| Compound | Space group | Theory | Surface formation energy [J/m²] |
|---|---|---|---|
| (01-12)-oriented NaTa$_{3}$N$_{4}$ surface | P-3m1, #164 | r2SCAN meta-GGA | 1.30 |